Computed values

AM05 predicts that SrCu4As2 in R-3m (ε_biax = -3% in the (0001) plane) has a theoretical electronic band gap of 0.00 eV.
DFT (PBE) predicts that TiIrO4 in Cmmm (+3.6% shear, axes [010] and [100]) has a D(E) averaged from about 0.2 eV below to about 0.2 eV above EF of 0.395 states/eV per atom, an energy relative to the unstrained structure of 1.595 meV/atom and a shearing stress (τ) of 1.296 GPa.
GFN1-xTB (tight binding) predicts that ordered Sn0.125Si0.875 in R3m (ε_biax = +2% in the (0001) plane) has an energy relative to the unstrained structure of 8.687 meV/atom and an average in-plane stress (σxx + σyy)/2 (tensile > 0) of 2.877 GPa.
DFT (PBEsol) predicts that TaHfN in P31m has a formation enthalpy of -1.26 eV atom⁻¹.